According to rev-vdW-DF2//r2SCAN+rVV10, the reaction AlCl3(NH3)* + NH3(g) → AlCl3(NH3)2* at a top Al atom (originally bonded to 3 O) on bare (0001) face of alpha-phase Al<sub>2</sub>O<sub>3</sub> (1.37 nm² supercell) (remark: not checked against measurements; a state may be metastable) has an energy of reaction for ligand uptake of -1.25 eV.

According to r²SCAN, an In atom (neighbours O at 2.08, 2.10, 2.11 and 2.17 Å; H at 1.95 Å; nearest metal Zn at 2.98 Å; 1.95 Å from the defect) at an O vacancy holding two H (charge +1; as two H on metals; the missing O was bonded to 2 In and 2 Zn; nearest metals Zn at 1.9 Å, In at 2.1 Å, In at 2.3 Å, Zn at 3.0 Å and Zn at 3.4 Å) in amorphous In-Zn oxide (In:Zn = 1:2) (remark: a learned potential made the glass; this method's Ga and In couplings were 30 to 70% too small in two measured radicals; the isotropic part lacks core polarization; this form is never the stable one in HSE06) has a ¹¹⁵In Fermi contact hyperfine coupling of -36.5 MHz, an A<sub>min</sub>(¹¹⁵In) (hyperfine principal value of smallest magnitude) of -32.0 MHz, a principal value of A(¹¹⁵In) with the second-largest magnitude of -38.6 MHz and a largest-magnitude eigenvalue of the In-115 hyperfine matrix of -39.0 MHz.